We ran PBEsol ΔSCF on r2SCAN+rVV10 geometries on a surface O atom (bonded to 3 Hf, and to Si of the adsorbate; 3.5 Å below the adsorbate-free surface's top heavy atom) beside intact adsorbed SiH3Cl on amorphous HfO2 with 6.7 OH per nm² (coverage 0.84 per nm²) (remark: its lab check passed, but had no case like this; one small patch, and a learned potential made the glass; at best metastable, as a reacted form is lower) and found that its BE(O 1s) relative to E_vac of the surface prior to adsorption (single-line experimental calibration) is 535.35 eV and its ΔEB(O 1s) relative to the substrate line is 0.84 eV.